Simulation summary

Calculations on a neutral Va_Ir center in LiIrGa2 (space group I4/mmm) (referenced to the elemental phases, 32 atoms per supercell, biaxial ε_∥ = +1.5% in (001)) with PET-OMAD-S (machine-learned potential) yield a defect formation energy of 1.64 eV.